Simulation summary

PBEsol+DMFT gives a sheet of Pd5BiSe2 in I4/mmm (1 layer) a largest long-lived d-shell local moment in the paramagnetic state of 0.026 μ_B, a largest unscreened (instantaneous) d-shell local moment of 0.778 μ_B and a quasiparticle mass renormalization of 1.052.

PBEsol+DMFT predicts that Nb substituting for Hf (site 5 of 5) in Hf5Se7Te3 in P3m1 (1 in 15) has a largest long-lived d-shell local moment in the paramagnetic state of 0.682 μ_B and a largest unscreened (instantaneous) d-shell local moment of 1.848 μ_B.

PBEsol+DMFT predicts that Mn4Fe2GeSi in P-4m2 has a largest long-lived d-shell local moment in the paramagnetic state of 2.444 μ_B and a largest unscreened (instantaneous) d-shell local moment of 2.849 μ_B.

PBEsol+DMFT gives the (1 1 0) surface of Mn2Sn3O8 in C2/m (film 10.5 angstroms in thickness) a largest long-lived d-shell local moment in the paramagnetic state of 4.873 μ_B and a largest unscreened (instantaneous) d-shell local moment of 4.886 μ_B.

PBEsol+DMFT predicts that substitutional Co on the Pt site in 1T-platinum disulfide (11.1% Co doping) has a largest long-lived d-shell local moment in the paramagnetic state of 0.048 μ_B and a largest unscreened (instantaneous) d-shell local moment of 1.281 μ_B.

PBEsol+DMFT predicts that Cs2NaMnH6 in P-3m1 has a largest long-lived d-shell local moment in the paramagnetic state of 2.256 μ_B and a largest unscreened (instantaneous) d-shell local moment of 2.533 μ_B.

PBEsol+DMFT predicts that MnFe15 in Pm-3m has a largest long-lived d-shell local moment in the paramagnetic state of 2.817 μ_B and a largest unscreened (instantaneous) d-shell local moment of 3.207 μ_B.

PBEsol+DMFT predicts that Ni3AgAl2 in P4/mmm has a largest long-lived d-shell local moment in the paramagnetic state of 0.070 μ_B, a largest unscreened (instantaneous) d-shell local moment of 0.947 μ_B and a quasiparticle mass renormalization of 1.265.

PBEsol+DMFT gives substitutional Cd on the Al site (8-fold site) in MnFe4Al3 in P4/mmm (sublattice concentration 1/12) a largest long-lived d-shell local moment in the paramagnetic state of 1.579 μ_B and a largest unscreened (instantaneous) d-shell local moment of 2.436 μ_B.

PBEsol+DMFT gives the (10-10) surface of Ta2RuFe3 in P63/mmc (8.2 Å film) a largest long-lived d-shell local moment in the paramagnetic state of 2.146 μ_B, a largest unscreened (instantaneous) d-shell local moment of 2.542 μ_B and a quasiparticle mass renormalization of 2.636.

PBEsol+DMFT predicts that the (0001) surface of Ta2NbCo9 in R-3m (6.2 Å film) has a largest long-lived d-shell local moment in the paramagnetic state of 0.474 μ_B, a largest unscreened (instantaneous) d-shell local moment of 1.728 μ_B and a quasiparticle mass renormalization of 1.721.

PBEsol+DMFT predicts that substitutional Se on the Br site (5-fold site) in K2NiBr5 in I4mm (sublattice concentration 1/20) has a largest long-lived d-shell local moment in the paramagnetic state of 1.423 μ_B and a largest unscreened (instantaneous) d-shell local moment of 1.610 μ_B.

PBEsol+DMFT gives VGeSb in P4/nmm a largest long-lived d-shell local moment in the paramagnetic state of 0.170 μ_B, a largest unscreened (instantaneous) d-shell local moment of 1.865 μ_B and a quasiparticle mass renormalization of 1.248.

PBEsol+DMFT predicts that the (100) surface of Co3Al2B2 in Cmmm (4.4 Å film) has a largest long-lived d-shell local moment in the paramagnetic state of 1.005 μ_B, a largest unscreened (instantaneous) d-shell local moment of 1.594 μ_B and a quasiparticle mass renormalization of 2.127.

PBEsol+DMFT predicts that Zr substituting for Nb in 1T-NbSe2 in P-3m1 (25% Zr) has a largest long-lived d-shell local moment in the paramagnetic state of 0.178 μ_B and a largest unscreened (instantaneous) d-shell local moment of 1.709 μ_B.

PBEsol+DMFT predicts that Mn substituting for Fe in Ti2FeAl3 in P63/mmc (25% Mn) has a largest long-lived d-shell local moment in the paramagnetic state of 1.006 μ_B and a largest unscreened (instantaneous) d-shell local moment of 2.287 μ_B.